According to GGA-PBE, the (100) ordered PdGe0.5Si0.5 surface (space group Pmn2_1) (3.5 Å film) has a density of states within about 0.2 eV of the Fermi level of 0.278 states/eV per atom.
According to r²SCAN, the (11-20) LiPd surface (space group P-6m2) (9.6 Å film) (remark: doubtful) has a density of states within about 0.2 eV of the Fermi level of 0.350 states/eV per atom.
According to PW91, the (10-10) NaHg2 surface (space group P6/mmm) (17.9 Å film) has a density of states within about 0.2 eV of the Fermi level of 0.385 states/eV per atom.
At the GGA-PBEsol level, the (0001) In surface (space group P6_3/mmc) (5.4 Å film) shows a density of states within about 0.2 eV of the Fermi level of 0.667 states/eV per atom.
At the r²SCAN level, the (10-10) η-MgZn2 surface (13.4 Å film) shows a density of states within about 0.2 eV of the Fermi level of 0.314 states/eV per atom.
According to GGA-PBEsol, the (10-10) Ni6AuCu2Sn3 surface (space group P-3m1) (10.9 Å film) has a density of states within about 0.2 eV of the Fermi level of 0.624 states/eV per atom.
According to RPBE, Ca2WN2 (space group C2/m) has a density of states within about 0.2 eV of the Fermi level of 0.406 states/eV per atom.
According to PBE+D3(BJ), the (110) ordered Ba0.75Sr0.25 surface (space group Fm-3m) (13.7 Å film) has a density of states within about 0.2 eV of the Fermi level of 1.413 states/eV per atom.
According to GGA-PBE, SrSc2HfGe2 (space group I4mm) has a density of states within about 0.2 eV of the Fermi level of 1.218 states/eV per atom.
At the LDA level, a (110)-oriented slab of CoFe (about 12 Å thick, with Al for the outermost Fe) shows a density of states within about 0.2 eV of the Fermi level of 0.809 states/eV per atom, a spin polarisation near the Fermi level of -33.58 % and a largest spin moment on one atom of 2.552 μB.
At the revPBE level, the (010) surface of CoNiAl2 (space group Pmc21) (9.8 Å film) shows a density of states within about 0.2 eV of the Fermi level of 0.534 states/eV per atom.
At the GGA-PBE level, the (010) LiZrNbCu surface (space group Pmm2) (19.5 Å film) shows a density of states within about 0.2 eV of the Fermi level of 0.912 states/eV per atom.
At the GGA-PBE level, the (001) surface of InTe (space group Fm-3m) (12.6 Å film) shows a density of states within about 0.2 eV of the Fermi level of 0.428 states/eV per atom.
According to GGA-PBE, the (0001) surface of 4H-Ag (space group P63/mmc) (12.1 Å film) has a density of states within about 0.2 eV of the Fermi level of 0.290 states/eV per atom.
According to PBE+D3, the (110) CuAu-type NaBi surface (9.6 Å film) has a density of states within about 0.2 eV of the Fermi level of 0.453 states/eV per atom.
At the GGA-PBE level, the (001) CuSe2 surface (space group Pa-3) (9.1 Å film) shows a density of states within about 0.2 eV of the Fermi level of 0.673 states/eV per atom.